Simulation summary

Task: estimate the rev-vdW-DF2 result for N₂H₄* dissociation to NH₂NH* + H* on C₆H₆/Mo(110) with 1.1 C₆H₆ species/nm² (slab cell with a surface area of 1.75 nm²).
Answer: r(N···H) of the scissile bond in the transition structure 1.30 angstrom, ν‡ (magnitude of the imaginary frequency, fixed slab) 1201 cm⁻¹, net charge on the adsorbate at the saddle point (Bader partitioning) -0.33 e and ZPE correction to E_a,fwd -0.17 eV

Q: What does rev-vdW-DF2 give for the loss of one H atom from adsorbed NHNH to the Rh(100) surface, leaving NHN* and H*?
A: The r(N···H) of the scissile bond in the transition structure is 1.49 angstrom, the ν‡ (magnitude of the imaginary frequency, fixed slab) is 1098 cm⁻¹, the net charge on the adsorbate at the saddle point (Bader partitioning) is -0.51 e and the ZPE correction to E_a,fwd is -0.19 eV.

Task: estimate the rev-vdW-DF2 result for the step in which adsorbed NH₃ and adsorbed O react to give adsorbed NH₂ and adsorbed OH on Si/Ti-terminated Ti₅Si₃(0001) (remark: the program warned about an electronic state).
Answer: r(N···H) of the scissile bond in the transition structure 2.68 angstrom, H–O distance in the transition state, forming bond 0.98 angstrom, ν‡ (magnitude of the imaginary frequency, fixed slab) 136 cm⁻¹ and ZPE correction to E_a,fwd -0.08 eV

Q: What does rev-vdW-DF2 give for the decomposition of adsorbed Ta(CH₃O)₄(NH₂) to adsorbed Ta(CH₃O)₄(NH) and adsorbed H on the nitrogen-terminated (101̄1) face of ε-TaN?
A: The r(N···H) of the scissile bond in the transition structure is 1.47 angstrom, the ν‡ (magnitude of the imaginary frequency, fixed slab) is 1384 cm⁻¹, the net charge on the adsorbate at the saddle point (Bader partitioning) is -0.99 e and the ZPE correction to E_a,fwd is -0.21 eV.

Q: What does rev-vdW-DF2 give for the reaction NH2* + O* → NH* + OH* on Al/Ru-terminated RuAl(110)?
A: The r(N···H) of the scissile bond in the transition structure is 1.42 angstrom, the H–O distance in the transition state, forming bond is 1.21 angstrom, the ν‡ (magnitude of the imaginary frequency, fixed slab) is 1416 cm⁻¹, the net charge on the adsorbate at the saddle point (Bader partitioning) is -1.62 e and the ZPE correction to E_a,fwd is -0.16 eV.

Q: What does rev-vdW-DF2 give for the reaction HiPr-amd* → iPr-amd* + H* on Ni/Si-terminated NiSi(010) (axes b < a < c) (HiPr-amd: N,N'-diisopropylacetamidine, iPr-amd: N,N'-diisopropylacetamidinate)?
A: The r(N···H) of the scissile bond in the transition structure is 1.51 angstrom, the ν‡ (magnitude of the imaginary frequency, fixed slab) is 1124 cm⁻¹, the net charge on the adsorbate at the saddle point (Bader partitioning) is -1.68 e and the ZPE correction to E_a,fwd is -0.21 eV.